Simulation summary

hexagonal wurtzite GaN having Mg on 18.8% of its cation sites and compensating vacancies on 6.25% of its N sites, zero stress, single Ga39Mg9N45 SQS, lowest-energy unconstrained switching path found, 48 f.u. reversed / GGA-PBEsol (remark: not checked against measurements) / energy barrier for polarization reversal: 78.9 meV per formula unit
rock salt ZnO with Li on 8.33% of the cation sites and compensating vacancies on 4.17% of the O sites, stress-free, one quasi-random Zn44Li4O46 cell / r2SCAN+rVV10 / effective coordination number of Zn: 5.7 / mean interatomic distance from Zn to its bonded neighbors: 2.105 Å / effective coordination number of Li: 5.7 / mean interatomic distance from Li to its bonded neighbors: 2.174 Å / effective coordination number of O: 5.8 / mean interatomic distance from O to its bonded neighbors: 2.110 Å
amorphous In-Ga-Zn-O (In:Ga:Zn = 4:1:1), O atom (bonded to 4 In; to 3 In without the defect; 3.79 Å from the defect) at interstitial H (charge -1; as a hydroxyl; nearest metals Zn at 2.5 Å, In at 2.5 Å, In at 2.7 Å, In at 2.8 Å and In at 3.0 Å) / r2SCAN meta-GGA (remark: not checked against measurements; a learned potential made the glass; metals trap two of the electrons, and in HSE06 such forms are almost never as stable as charge +1; includes a lasting rearrangement of the glass; without the cell's charged background, about 0.2 eV higher per unit of positive charge; with the core hole its sign may differ) / initial-state contribution to the O 1s binding energy shift from the average over O atoms in the defect-free film: -0.08 eV / defect-induced initial-state shift in the O 1s binding energy of the same atom: 0.65 eV
a shorted capacitor of tetragonal (P4mm) BaTiO3 (001) between Pt(001) electrodes, 17 cation planes thick, ending in TiO2, fcc Pt strained to fit the film, abrupt single-domain model, with Al in place of all the outermost cations at its top interface, polarized toward the top interface, at the interface that the polarization points toward / r2SCAN+rVV10 (remark: not checked against measurements) / distance between the film's outermost cation plane and the first electrode plane: 2.18 Å / rumpling of the electrode's first atomic plane: 0.00 Å / electrode Bader charge (half nearest the interface): 0.66 e/nm² / average atoms-in-molecules (AIM) charge q(O) of the film's outermost oxygen: -1.37 e / signed distance from the film's outermost cation plane to its outermost oxygen atom (outward positive): 0.07 Å
Cu(111) (clean surface), Ge atom (bonded to 4 O, and to Cu of the surface) of intact adsorbed Ge(OMe)4, adsorbate coverage of 1.14 per nm² / PBEsol ΔSCF on r2SCAN+rVV10 geometries (remark: not checked against measurements; a 3p hole stands in for the 3d one; at best metastable, as a reacted form is lower) / core-level Ge 3d5/2 binding-energy shift (relative to Ge bonded to 4 O in gaseous Ge(OMe)4, after adding the adsorbate-free surface's work function): -2.69 eV
bare anatase TiO2(101) surface, reaction Ti* + 4 CF3COOH(g) → Ti vacancy holding 4 H + Ti(CF3COO)4(g) at a top Ti atom (originally bonded to 5 O), 1.55 nm^2 surface supercell / HSE06-D3(BJ)//r2SCAN+rVV10 (remark: r2SCAN+rVV10 missed its lab check on which materials etch; the last uptake includes an O atom's return to its site) / overall reaction energy per removed atom: 0.01 eV
reaction Ru(cymene)(chd)* → Ru(cyclo[C(C(CH3)2)CHCHC(CH3)CHCH])(chd)* + H* on Ru(10-11), chd: 1,3-cyclohexadiene, cymene: p-cymene / harmonic transition-state theory on optB88-vdW//rev-vdW-DF2 (remark: the same calculation in rev-vdW-DF2 missed its lab check on barriers; an adsorbate's ring lies on the surface, and has nearly left its metal) / log10 of the backward rate constant in site⁻¹ s⁻¹ at 300 °C and unit coverages: -19.7
clean (0001)-oriented α-Al2O3 surface, F atom (bonded to C; one of 2 alike) of intact adsorbed CF2, adsorbate coverage of 0.73 per nm² / r2SCAN on r2SCAN+rVV10 geometries (remark: at best metastable, as a reacted form is lower; less sure, as electrons probably drifted into a level that the hole pulls down) / Bader charge on F in the core-hole state, including the charge of the hole: 0.05 e / increase in the adsorbate's Bader electron population with the core hole (an overestimate of the charge transfer): 0.36